DFT results

- trigonal LaCu2As2 (space group No. 164): a learned potential, on a structure that the potential relaxed and DFT didn't volume by a learned potential, on a structure that it relaxed and DFT didn't 20.06 Å³ per atom, formation energy by a learned potential, on a structure that it relaxed and DFT didn't -0.693 eV per atom, energy above rivals by a learned potential, on a structure that it relaxed and DFT didn't 104 meV per atom
- monoclinic LaTa2O6 (space group No. 15): DFT-r2SCAN volume 13.7 Å³ per atom
- trigonal NiGa3 (space group No. 164): DFT-r2SCAN energy of formation -0.22 eV per atom
- tetragonal Pt2FeGa (space group No. 139): DFT-r2SCAN energy of formation -0.47 eV per atom
- hexagonal TaFeB (space group No. 189): PBEsol+DMFT at 600 K with a fixed double counting magnetic ions' share of the states at the poorer edge of the gap by DMFT, taken as 0 if there is no gap or a wide band sets it 0.0 %
- KNaNi2O4 (space group Cmcm): r2SCAN+U net moment 0.00 μB per atom
- orthorhombic NbVB3 (space group No. 63): DFT-r2SCAN bulk modulus 293 GPa
- Rb2AgNbS4 (space group Fddd): DFT-HSE06 calculated band gap 2.69 eV